Simulation summary

CeZn5 [P6/mmm, hexagonal] by DFT-r2SCAN → unscreened Drude ħω_p 3.76 eV, lowest bare plasma energy over all polarisations 3.32 eV, plasmonic FOM (−Re ε/Im ε) at 633 nm 0.12, solar absorptivity of the opaque material 39 %, daylight transmission at 10 nm thickness 20 %, avg. Im ε_inter for λ from 800 to 2500 nm 40
La2Pd3Si3 [Pmmn, orthorhombic] by DFT-r2SCAN → 11 component of the elastic stiffness tensor in Voigt notation 158 GPa, 12 component of the elastic stiffness tensor in Voigt notation 75.4 GPa, 13 component of the elastic stiffness tensor in Voigt notation 89.0 GPa, 22 component of the elastic stiffness tensor in Voigt notation 174 GPa, 23 component of the elastic stiffness tensor in Voigt notation 96.8 GPa, 33 component of the elastic stiffness tensor in Voigt notation 181 GPa
BiF8K2 [C2/m, monoclinic] by DFT-r2SCAN → conduction-band density-of-states effective mass 20 mₑ, conduction band effective density of states Nc at 300 K 2.2e+21 cm⁻³, energy separation to the next conduction band of the same spin 0.01 eV, separation between Ec↑ and Ec↓ 0.07 eV, hole density-of-states effective mass 21 mₑ, valence-band effective DOS at 300 K 2.4e+21 cm⁻³
AgClCs4I2 [P2/m, monoclinic] by r²SCAN+rVV10 → conduction-band density-of-states effective mass 1.6 mₑ, conduction band effective density of states Nc at 300 K 5e+19 cm⁻³, energy separation to the next conduction band 0.29 eV, effective mass (holes) 3.4 mₑ, hole density-of-states effective mass 3.7 mₑ, valence-band effective DOS at 300 K 1.8e+20 cm⁻³
CCaRu2Si [Cmcm, orthorhombic] by DFT-r2SCAN → unscreened Drude ħω_p 3.69 eV, lowest bare plasma energy over all polarisations 2.98 eV, lowest plasmon energy 17.92 eV, solar absorptivity of the opaque material 45 %, daylight transmission at 10 nm thickness 32 %, width of the photon-energy range with hyperbolic dispersion 0.00 eV
In6Sn2Sr [P4/mmm, tetragonal] by DFT-r2SCAN → ratio of absorption cross-section to particle volume for a small sphere suspended in water at wavelengths of 400 to 700 nm 8.6 μm²/μm³, ratio of absorption cross-section to particle volume for a small sphere suspended in water at wavelengths of 700 to 1350 nm 2.2 μm²/μm³
Na4Ga3Ge3O12Br [P-43n] by r²SCAN shifted to the HSE06 gap → static refractive index n(0) 1.59, ε∞ 2.52, index of refraction at 589 nm 1.61, V-number 41, photon energy at which the direct absorption coefficient reaches 1 μm⁻¹ 4.99 eV, calculated absorption edge offset above Eg 0.03 eV
ClHgPo [C2/m, monoclinic] by r²SCAN+rVV10 shifted to the HSE06 gap → static refractive index n(0) 3.17, ε∞ 10.1, index of refraction at 589 nm 3.27, static electronic birefringence 1.511, optical anisotropy Δn (589 nm) 0.757, photon energy at which the direct absorption coefficient reaches 1 μm⁻¹ 0.87 eV
AgInMg14 [P4/mmm, tetragonal] by DFT-r2SCAN → ratio of absorption cross-section to particle volume for a small sphere suspended in water at wavelengths of 400 to 700 nm 5.4 μm²/μm³, ratio of absorption cross-section to particle volume for a small sphere suspended in water at wavelengths of 700 to 1350 nm 1.2 μm²/μm³
CIr2La6 [P21/c, monoclinic] by DFT-r2SCAN → mean Bader charge on lanthanum atoms 1.07 e, mean Bader charge on iridium atoms -2.26 e, mean Bader charge on carbon atoms -1.93 e
AgCuO6V2 [C2/c, monoclinic] by DFT-HSE06 → calculated band gap Eg 2.00 eV
La5RuSn3 [P63/mcm] by DFT-r2SCAN → mean Bader charge on lanthanum atoms 1.31 e, mean Bader charge on ruthenium atoms -1.54 e, mean Bader charge on tin atoms -1.67 e
AgCl4CuNa2 [Pmn21, orthorhombic] by r²SCAN+rVV10 → principal component of the electric field gradient at the sodium site -0.41 ×10²¹ V/m², EFG asymmetry (Na) 0.25, magnitude of e²qQ/h at the Na site 1.03 MHz, highest Na NQR frequency 0.523 MHz, principal component of the electric field gradient at the silver site 7.68 ×10²¹ V/m², EFG asymmetry (Ag) 0.10
BaFe2O6Sr [P4/mmm, tetragonal] by r²SCAN+U → unscreened Drude ħω_p 3.26 eV, lowest plasmon energy 4.11 eV, width of the transparency window above the plasmon 0.00 eV, solar absorptivity of the opaque material 64 %, daylight transmission at 10 nm thickness 56 %, width of the photon-energy range with hyperbolic dispersion 0.00 eV
AsRhSn [P21/c, monoclinic] by DFT-r2SCAN → E_form -0.41 eV atom⁻¹
Ta2Ga [I4/mcm] by DFT-r2SCAN → free-carrier plasma frequency 3.89 eV, root-mean-square Fermi velocity 4.59 ×10⁵ m/s, product of resistivity and mean free path 15.1 ×10⁻¹⁶ Ω m², lowest plasma frequency ωp 3.15 eV, ωp,max 5.06 eV, resistivity × MFP along the best axis 9.55 ×10⁻¹⁶ Ω m²